First-principles data

Crystal & Symmetry & Functional & Remark & ΔH_f [eV per atom] & observed \\
\hline
germanium nitride & I4̄3d & SevenNet-l3i5 (machine-learned potential) & - & -0.04 & Ge3N4 (phase not stated): formation enthalpy = -61.9 kJ/mol (298 K) \\
GeSc₂Se₂Te₂ & I4̄m2 & r2SCAN & - & -1.12 & - \\
TaZr₂W₄Al & P4/mmm & r2SCAN & - & 0.21 & - \\
RbAu3S2 & C2/m & MACE-MPA-0 (machine-learned potential) & - & -0.31 & - \\
TiVO₄ & I4̄m2 & PBE & doubtful: it includes the strain energy of another functional's geometry & -2.64 & - \\
AuCu₆ & R3̄m & RPBE & - & 0.06 & - \\
NbIrCoAl & P4mm & PBEsol & - & -0.58 & - \\
Zn2PBr & P-6m2 & revTPSS & - & -0.03 & - \\